[r²SCAN] NaTl2RhF6 in Fm-3m: rms displacement along one axis at 0 K (Na) = 0.061 Å, rms displacement along one axis at 0 K (Tl) = 0.044 Å, rms displacement along one axis at 0 K (Rh) = 0.035 Å, rms displacement along one axis at 0 K (F) = 0.073 Å
[r²SCAN] Ca2Pt3Al9 in Cmcm: rms displacement along one axis at 0 K (Ca) = 0.047 Å, rms displacement along one axis at 0 K (Pt) = 0.029 Å, rms displacement along one axis at 0 K (Al) = 0.050 Å